Computed values

amorphous InGaZnO4 by DD-PBE0 (remark: a learned potential made the glass; larger cells give narrower gaps) => computed band gap including tail states 3.43 eV